CuPt-ordered Ga2PAs (space group R3m) (under 1.5 GPa) was studied in GFN1-xTB (tight binding), where its lowest ω_opt(Γ) (< 0 if imaginary) equals 56.69 1/cm.
Within PET-OMAD-S (machine-learned potential), ZrAuSn (space group P63mc) is found to have a lowest ω_opt(Γ) (< 0 if imaginary) of 57.08 1/cm.
Within PBEsol, Li2SiTe3 (space group Imm2) is found to have a lowest ω_opt(Γ) (< 0 if imaginary) of 14.91 1/cm.
Ni2Fe5 (space group C2/m) was studied in MACE-MPA-0 (machine-learned potential), where its lowest ω_opt(Γ) (< 0 if imaginary) equals 132.1 1/cm.
Within optB88-vdW, YHBrI (space group P-3m1) is found to have a lowest ω_opt(Γ) (< 0 if imaginary) of 22.40 1/cm.
Within PBEsol, HfV2N (space group P4/nmm) is found to have a lowest ω_opt(Γ) (< 0 if imaginary) of 90.25 1/cm.
Within SevenNet-0 (machine-learned potential), Sr3Zn4Si2 (space group C2/m) is found to have a lowest ω_opt(Γ) (< 0 if imaginary) of 46.25 1/cm.
Within EAM (force field), Al5CoTi2 (space group P4/mmm) is found to have a lowest ω_opt(Γ) (< 0 if imaginary) of 103.0 1/cm.
InAg2Gd2 (space group P4/mbm) was studied in PBEsol, where its lowest ω_opt(Γ) (< 0 if imaginary) equals 46.53 1/cm.
Within EAM (force field), NiPd5Co4 (space group P2/m) is found to have a lowest ω_opt(Γ) (< 0 if imaginary) of 58.42 1/cm.
Within PET-OMat-S+D3(BJ) (machine-learned potential), C2H8N4O3 (space group P21/c) (under 0.5 GPa) is found to have a lowest ω_opt(Γ) (< 0 if imaginary) of 55.87 1/cm.
Within MACE-MPA-0 (machine-learned potential), NiRu2Ge2 (space group I4mm) is found to have a lowest ω_opt(Γ) (< 0 if imaginary) of 73.59 1/cm.
Within PBEsol, Cs6H4ClF (space group C2/m) is found to have a lowest ω_opt(Γ) (< 0 if imaginary) of 26.29 1/cm, an ε_∞ (isotropic average) of 2.944 and an isotropically averaged refractive index n(λ → ∞) of 1.716.
Ba3Hf2S7 (space group I4/mmm) was studied in PET-OMat-S (machine-learned potential), where its lowest ω_opt(Γ) (< 0 if imaginary) equals 30.63 1/cm.
Within PBEsol, Cu4IrW (space group F-43m) is found to have a lowest ω_opt(Γ) (< 0 if imaginary) of 95.32 1/cm.
Within r2SCAN, VAg2NaS3Se (space group Cm) is found to have a lowest ω_opt(Γ) (< 0 if imaginary) of 34.28 1/cm.
SiH3Br (space group Cmc21) was studied in r²SCAN+D3(BJ), where its lowest ω_opt(Γ) (< 0 if imaginary) equals 41.08 1/cm.
Within PET-MAD-S 1.6 (machine-learned potential), Pb2MoWO8 (space group I-4) is found to have a lowest ω_opt(Γ) (< 0 if imaginary) of 57.47 1/cm.
Cs2TlAlCl6 (space group P4/mmm) was studied in PET-OMAD-S (machine-learned potential), where its lowest ω_opt(Γ) (< 0 if imaginary) equals -266.4 1/cm.
Within PET-OMat-S (machine-learned potential), Bi2Pb2NaRb (space group P3m1) is found to have a lowest ω_opt(Γ) (< 0 if imaginary) of 22.10 1/cm.
CAl4I6O (space group R3m) was studied in SevenNet-0+D3(BJ) (machine-learned potential), where its lowest ω_opt(Γ) (< 0 if imaginary) equals -98.76 1/cm.
Within PET-OMat-S (machine-learned potential), Al9V2Sr (space group P6/mmm) is found to have a lowest ω_opt(Γ) (< 0 if imaginary) of 36.34 1/cm.
Within PBEsol, BeSnPSb (space group Cc) is found to have a lowest ω_opt(Γ) (< 0 if imaginary) of 67.66 1/cm.
Within SevenNet-l3i5 (machine-learned potential), Mo8Nb2Ta (space group C2/m) is found to have a lowest ω_opt(Γ) (< 0 if imaginary) of 99.80 1/cm.
La5As4P (space group R-3m) was studied in SevenNet-l3i5 (machine-learned potential), where its lowest ω_opt(Γ) (< 0 if imaginary) equals 47.16 1/cm.
InAg7 (space group Fm-3m) was studied in PET-OMat-S (machine-learned potential), where its lowest ω_opt(Γ) (< 0 if imaginary) equals 58.78 1/cm.
Within MACE-MPA-0 (machine-learned potential), Ni6PdIr2Fe3 (space group Pmm2) is found to have a lowest ω_opt(Γ) (< 0 if imaginary) of 87.50 1/cm.
Zr2HfC2 (space group Immm) was studied in SevenNet-0 (machine-learned potential), where its lowest ω_opt(Γ) (< 0 if imaginary) equals 119.0 1/cm.
Ti2Al3Ta2 (space group R-3m) was studied in HISS, where its lowest ω_opt(Γ) (< 0 if imaginary) equals 114.4 1/cm.
InFeY3 (space group Pm-3m) was studied in PET-OMat-S (machine-learned potential), where its lowest ω_opt(Γ) (< 0 if imaginary) equals 46.81 1/cm.
Within PET-MAD-S 1.6 (machine-learned potential), MgSn3C4N8 (space group R-3m) is found to have a lowest ω_opt(Γ) (< 0 if imaginary) of -167.1 1/cm.
Within PBEsol, Hg3SeTe2 (space group I-4m2) is found to have a lowest ω_opt(Γ) (< 0 if imaginary) of 18.75 1/cm.